Simulation summary

HSE06 on r2SCAN geometries predicts that an O atom (of a hydroxyl; neighbours Ga at 1.88 Å (which has 4 O), Ga at 1.99 Å (5 O); H at 0.983 Å; 0.98 Å from the defect) at interstitial H (charge +1; as a hydroxyl; nearest metals Ga at 2.4 Å, Ga at 2.5 Å, Ga at 2.7 Å, Ga at 3.1 Å and Ga at 3.3 Å) in amorphous Ga2O3 (remark: such values missed their lab check; a learned potential made the glass; includes a lasting rearrangement of the glass; the sign means little, as η is near 1) has a ¹⁷O quadrupole coupling C_Q (eQV_zz/h) of 6.34 MHz and a ηQ of 0.83. HSE06 on r2SCAN geometries predicts that an O atom (bonded to 1 In, 1 Ga and 1 Zn; to 2 In, 1 Ga and 1 Zn without the defect; 2.85 Å from the defect) at an O vacancy (charge +2; the missing O was bonded to 3 In; nearest metals In at 2.1 Å, In at 2.4 Å, In at 2.5 Å, Ga at 3.1 Å and Zn at 3.5 Å) in a-In–Ga–Zn–O with cation ratio In:Ga:Zn = 5:1:3 (remark: such values missed their lab check; a learned potential made the glass) has a ¹⁷O quadrupole coupling C_Q (eQV_zz/h) of 5.01 MHz. HSE06 on r2SCAN geometries predicts that an O atom (bonded to 3 In and 1 Zn; 2.65 Å from the defect) at interstitial H (charge -1; as H on metal; nearest metals Zn at 1.6 Å, In at 1.9 Å, In at 2.4 Å, In at 3.1 Å and In at 3.2 Å) in a-In–Ga–Zn–O with cation ratio In:Ga:Zn = 4:2:3 (remark: such values missed their lab check; a learned potential made the glass; usually not the lowest form at this charge; includes a lasting rearrangement of the glass) has a ¹⁷O quadrupole coupling C_Q (eQV_zz/h) of -2.34 MHz. r2SCAN with semicore states predicts that an O atom (bonded to 1 In, 1 Ga and 1 Zn at 1.91 to 2.17 Å) in amorphous In-Ga-Zn oxide (In:Ga:Zn = 1:1:2) (defect-free, quenched sample 4) (remark: such values missed their lab check; a learned potential made the glass; the sign means little, as η is near 1) has a ¹⁷O quadrupole coupling C_Q (eQV_zz/h) of -2.14 MHz. HSE06 on r2SCAN geometries predicts that an O atom (bonded to 2 In and 2 Zn; 2.99 Å from the defect) at an O vacancy holding two H (charge +2; as one H on metal and a hydroxyl; the missing O was bonded to 2 In and 2 Zn; nearest metals Zn at 1.8 Å, Zn at 2.3 Å, In at 2.5 Å, In at 2.6 Å and Zn at 2.8 Å) in In-Zn-O in the amorphous phase (In:Zn at. ratio 1:3) (remark: such values missed their lab check; a learned potential made the glass) has a ¹⁷O quadrupole coupling C_Q (eQV_zz/h) of -3.06 MHz. r²SCAN predicts that an O atom (bonded to 2 Ga and 1 Zn; 3.70 Å from the defect) at an O vacancy (charge 0; the missing O was bonded to 2 Ga and 2 Zn; nearest metals Ga at 1.5 Å, Ga at 1.7 Å, Zn at 2.5 Å, Zn at 2.6 Å and Ga at 3.3 Å) in Ga-Zn-O in the amorphous phase (Ga:Zn at. ratio 5:1) (remark: such values missed their lab check; a learned potential made the glass) has a ¹⁷O quadrupole coupling C_Q (eQV_zz/h) of 4.37 MHz and a ηQ of 0.47. HSE06 on r2SCAN geometries gives an O atom (bonded to 3 In and 1 Ga; to 2 In and 1 Ga without the defect; 2.60 Å from the defect) at an O vacancy (charge 0; the missing O was bonded to 1 In and 2 Ga; nearest metals In at 1.6 Å, Ga at 1.7 Å, Ga at 2.9 Å, In at 3.1 Å and Zn at 3.4 Å) in a-In–Ga–Zn–O with cation ratio In:Ga:Zn = 1:2:1 (remark: such values missed their lab check; a learned potential made the glass; includes a lasting rearrangement of the glass) a ¹⁷O quadrupole coupling C_Q (eQV_zz/h) of -2.14 MHz. LAK on r2SCAN geometries gives an O atom (bonded to 3 In; 2.99 Å from the defect) at an O vacancy (charge +2; the missing O was bonded to 3 In; nearest metals In at 1.7 Å, In at 2.3 Å, In at 2.4 Å, In at 3.1 Å and In at 3.3 Å) in a-In–Ga–Zn–O with cation ratio In:Ga:Zn = 10:1:1 (remark: such values missed their lab check; a learned potential made the glass; includes a lasting rearrangement of the glass) a ¹⁷O quadrupole coupling C_Q (eQV_zz/h) of 3.38 MHz. r2SCAN with semicore states predicts that an O atom (bonded to 2 Ga and 2 Zn at 1.89 to 2.04 Å) in a-In–Ga–Zn–O with cation ratio In:Ga:Zn = 1:3:2 (sample 7, generated by quenching, no defect introduced) (remark: such values missed their lab check; a learned potential made the glass) has a ¹⁷O quadrupole coupling C_Q (eQV_zz/h) of 2.44 MHz. LAK on r2SCAN geometries gives an O atom (bonded to 1 In, 1 Ga and 1 Zn; 3.76 Å from the defect) at interstitial H (charge -1; as H on metal; nearest metals In at 1.9 Å, In at 2.0 Å, Zn at 3.3 Å, Zn at 3.3 Å and Ga at 3.3 Å) in amorphous InGaZnO4 (remark: such values missed their lab check; a learned potential made the glass; usually not the lowest form at this charge) a ¹⁷O quadrupole coupling C_Q (eQV_zz/h) of 5.75 MHz. r²SCAN predicts that an O atom (bonded to 1 In and 2 Ga; 2.65 Å from the defect) at an O vacancy holding two H (charge 0; as two H on metals; the missing O was bonded to 1 In and 2 Ga; nearest metals Ga at 1.8 Å, In at 2.1 Å, Ga at 2.5 Å, Zn at 3.3 Å and Ga at 3.4 Å) in amorphous In-Ga-Zn oxide (In:Ga:Zn = 2:3:1) (remark: such values missed their lab check; a learned potential made the glass) has a ¹⁷O quadrupole coupling C_Q (eQV_zz/h) of 4.86 MHz and a ηQ of 0.55. HSE06 on r2SCAN geometries gives an O atom (bonded to 1 In, 1 Ga and 1 Zn; 3.70 Å from the defect) at an O vacancy holding two H (charge 0; as two H on metals; the missing O was bonded to 1 Ga and 2 Zn; nearest metals Zn at 1.8 Å, Zn at 1.9 Å, Ga at 2.4 Å, Zn at 3.3 Å and Ga at 3.3 Å) in a-In–Ga–Zn–O with cation ratio In:Ga:Zn = 1:1:4 (remark: such values missed their lab check; a learned potential made the glass) a ¹⁷O quadrupole coupling C_Q (eQV_zz/h) of 5.28 MHz. r²SCAN predicts that an O atom (of a hydroxyl; neighbours Ga at 1.99 Å (which has 4 O), In at 2.24 Å (6 O), In at 2.25 Å (6 O); H at 0.988 Å; 0.99 Å from the defect) at interstitial H (charge +1; as a hydroxyl; nearest metals In at 2.6 Å, Ga at 2.6 Å, In at 2.7 Å, Ga at 2.7 Å and Ga at 3.0 Å) in amorphous In-Ga-Zn oxide (In:Ga:Zn = 2:2:1) (remark: such values missed their lab check; a learned potential made the glass) has a ¹⁷O quadrupole coupling C_Q (eQV_zz/h) of -5.20 MHz and a ηQ of 0.28. r²SCAN gives an O atom (bonded to 2 In and 1 Ga; 3.27 Å from the defect) at interstitial H (charge -1; as a hydroxyl; nearest metals Ga at 2.4 Å, Zn at 2.5 Å, In at 2.6 Å, Zn at 2.7 Å and Ga at 3.1 Å) in amorphous In-Ga-Zn oxide (In:Ga:Zn = 2:1:1) (remark: such values missed their lab check; a learned potential made the glass; metals trap two of the electrons, and in HSE06 such forms are almost never as stable as charge +1; includes a lasting rearrangement of the glass) a ¹⁷O quadrupole coupling C_Q (eQV_zz/h) of 4.58 MHz and a ηQ of 0.39. LAK on r2SCAN geometries predicts that an O atom (bonded to 2 In and 1 Ga; 2.70 Å from the defect) at an O vacancy holding one H (charge +1; as H on metal; the missing O was bonded to 2 In and 2 Zn; nearest metals In at 1.9 Å, Zn at 1.9 Å, In at 2.4 Å, Zn at 2.4 Å and Zn at 3.7 Å) in a-In–Ga–Zn–O with cation ratio In:Ga:Zn = 2:1:3 (remark: such values missed their lab check; a learned potential made the glass) has a ¹⁷O quadrupole coupling C_Q (eQV_zz/h) of 3.64 MHz. LAK on r2SCAN geometries predicts that an O atom (bonded to 2 In and 1 Zn; 3.44 Å from the defect) at an O vacancy (charge +2; the missing O was bonded to 1 In and 3 Zn; nearest metals Zn at 1.8 Å, Zn at 2.7 Å, In at 3.1 Å, Zn at 3.5 Å and Ga at 3.6 Å) in a-In–Ga–Zn–O with cation ratio In:Ga:Zn = 2:1:2 (remark: such values missed their lab check; a learned potential made the glass; includes a lasting rearrangement of the glass; the sign means little, as η is near 1) has a ¹⁷O quadrupole coupling C_Q (eQV_zz/h) of -2.33 MHz. HSE06 on r2SCAN geometries gives an O atom (bonded to 4 In at 2.16 to 2.34 Å) in amorphous In2O3 (sample 3, generated by quenching, no defect introduced) (remark: such values missed their lab check; a learned potential made the glass) a ¹⁷O quadrupole coupling C_Q (eQV_zz/h) of 2.45 MHz. r²SCAN gives an O atom (bonded to 3 Ga; to 1 In and 2 Ga without the defect; 1.75 Å from the defect) at an O vacancy (charge +2; the missing O was bonded to 1 In and 2 Ga; nearest metals Ga at 1.7 Å, Ga at 2.1 Å, In at 2.8 Å, Zn at 3.0 Å and Ga at 3.4 Å) in a-In–Ga–Zn–O with cation ratio In:Ga:Zn = 1:4:1 (remark: such values missed their lab check; a learned potential made the glass) a ¹⁷O quadrupole coupling C_Q (eQV_zz/h) of 4.99 MHz and a ηQ of 0.12. LAK on r2SCAN geometries predicts that an O atom (bonded to 1 Ga and 3 Zn; 2.87 Å from the defect) at an O vacancy holding two H (charge 0; as two H on metals; the missing O was bonded to 2 Ga and 1 Zn; nearest metals Ga at 1.7 Å, Zn at 1.9 Å, Ga at 2.9 Å, Zn at 3.4 Å and Zn at 3.6 Å) in amorphous Ga-Zn oxide (Ga:Zn = 1:5) (remark: such values missed their lab check; a learned potential made the glass; includes a lasting rearrangement of the glass) has a ¹⁷O quadrupole coupling C_Q (eQV_zz/h) of 1.62 MHz. HSE06 on r2SCAN geometries predicts that an O atom (bonded to 2 In and 2 Zn at 1.97 to 2.33 Å) in a-In–Ga–Zn–O with cation ratio In:Ga:Zn = 5:1:6 (sample 2, generated by quenching, no defect introduced) (remark: such values missed their lab check; a learned potential made the glass; the sign means little, as η is near 1) has a ¹⁷O quadrupole coupling C_Q (eQV_zz/h) of 2.29 MHz. LAK on r2SCAN geometries gives an O atom (bonded to 2 In and 2 Zn; 3.56 Å from the defect) at an O vacancy holding one H (charge +1; as H on metal; the missing O was bonded to 1 In and 3 Zn; nearest metals Zn at 1.7 Å, In at 2.2 Å, Zn at 2.4 Å, Zn at 2.5 Å and In at 3.3 Å) in In-Zn-O in the amorphous phase (In:Zn at. ratio 1:1) (remark: such values missed their lab check; a learned potential made the glass) a ¹⁷O quadrupole coupling C_Q (eQV_zz/h) of 2.44 MHz. HSE06 on r2SCAN geometries gives an O atom (bonded to 2 In and 1 Ga at 1.83 to 2.31 Å) in In-Ga-O in the amorphous phase (In:Ga at. ratio 3:1) (sample 1, generated by quenching, no defect introduced) (remark: such values missed their lab check; a learned potential made the glass) a ¹⁷O quadrupole coupling C_Q (eQV_zz/h) of 4.95 MHz. HSE06 on r2SCAN geometries gives an O atom (bonded to 3 In and 1 Zn; 3.40 Å from the defect) at interstitial H (charge +1; as a hydroxyl; nearest metals In at 2.6 Å, In at 2.6 Å, In at 3.0 Å, Ga at 3.2 Å and In at 3.8 Å) in a-In–Ga–Zn–O with cation ratio In:Ga:Zn = 3:1:1 (remark: such values missed their lab check; a learned potential made the glass) a ¹⁷O quadrupole coupling C_Q (eQV_zz/h) of 3.77 MHz. LAK on r2SCAN geometries gives an O atom (bonded to 3 Ga at 1.88 to 2.04 Å) in In-Ga-O in the amorphous phase (In:Ga at. ratio 1:5) (sample 2, generated by quenching, no defect introduced) (remark: such values missed their lab check; a learned potential made the glass) a ¹⁷O quadrupole coupling C_Q (eQV_zz/h) of 3.56 MHz.